First-principles data

| Formula | Method | Remark | Adatom adsorption energy, E_ads = E(slab+atom) − E(slab) − E(atom) [eV] |
|---|---|---|---|
| a single Au adatom on Cu(111) under 1.5% of biaxial tension | RPBE | the same calculation in r2SCAN+rVV10 missed its lab check on metal adatoms | -2.471 |
| a single Mo adatom on W(110) with Ag in a quarter of its top layer | RPBE | the same calculation in r2SCAN+rVV10 missed its lab check on metal adatoms; the added element's arrangement is assumed | -5.066 |